DFT results

HSE06 predicts that Ge on C's site next to a vacancy of C in C (space group Fd-3m) (charge 0, spin 1, about D3d symmetry, nucleus: Ge with 6 C at 2.02 to 2.03 Å, part of the defect, 2.02 Å from the atom with the most spin) has a germanium-73 quadrupole coupling constant (QCC) of -14.2 MHz, an asymmetry parameter η of 0.00, a net unpaired spin inside the atomic Voronoi polyhedron of -0.023 electrons, a s-projected spin magnetization within the atom's PAW sphere of -0.034 electrons, a p contribution to the site's PAW-sphere spin magnetisation of -0.086 electrons and an integrated d spin density inside the atomic PAW sphere of 0.104 electrons.

HSE06 gives F on O's site next to Ge on Y's site in cubic Y2O3 (space group Ia-3) (charge -1, spin 1/2, on the Y site with 6 O at a mean 2.28 Å, about C1 symmetry, nucleus: Ge with 2 O at 1.89 to 1.92 Å, part of the defect and with the most spin) a germanium-73 quadrupole coupling constant (QCC) of -44.2 MHz, an asymmetry parameter η of 0.61, a net unpaired spin inside the atomic Voronoi polyhedron of 0.541 electrons, a s-projected spin magnetization within the atom's PAW sphere of 0.026 electrons, a p contribution to the site's PAW-sphere spin magnetisation of 0.254 electrons and an integrated d spin density inside the atomic PAW sphere of 0.002 electrons.

DD-PBE0 on HSE06 geometries predicts that a Mg_{Ge} center in quartz-type GeO₂ (charge +2, spin 2, about C1 symmetry, nucleus: Ge with 4 O at 1.74 to 1.80 Å, 1.8 Å from the atom with the most spin) (remark: a lower, rearranged state exists; the ground state is unsure) has a germanium-73 quadrupole coupling constant (QCC) of -15.1 MHz and a net unpaired spin inside the atomic Voronoi polyhedron of -0.007 electrons.

DD-PBE0 on HSE06 geometries gives the Ge_{Al}-V_{N} associate in wurtzite AlN (space group #186) (charge -3, spin 1/2, about Cs symmetry, nucleus: Ge with 3 Al at 2.34 to 2.37 Å, part of the defect and with the most spin) a germanium-73 quadrupole coupling constant (QCC) of -107 MHz and a net unpaired spin inside the atomic Voronoi polyhedron of 0.382 electrons.